DFT results

O/H-Ge(110) (one H atop every surface Ge, 4.4 O per nm²), 1.36 nm² supercell by r2SCAN+rVV10 (remark: this method missed its lab check on level shifts) -> vacuum potential energy step change from the unmodified surface, relative to the deep-slab potential 0.81 eV
bare TiO2-terminated tetragonal SrTiO3(001) after adsorption of 5.0 HF per nm², 1.21 nm² supercell by r2SCAN+rVV10 (remark: a rebuilt layer, which a real surface needn't reach) -> vacuum potential energy step change from the unmodified surface, relative to the deep-slab potential 0.38 eV
4H polytype SiC(11-20), adsorbed F coverage 3.7 nm⁻² on the initially clean surface, 1.07 nm² supercell by RPBE//r2SCAN+rVV10 (remark: r2SCAN+rVV10 missed its lab check on level shifts) -> vacuum potential energy step change from the unmodified surface, relative to the deep-slab potential 0.66 eV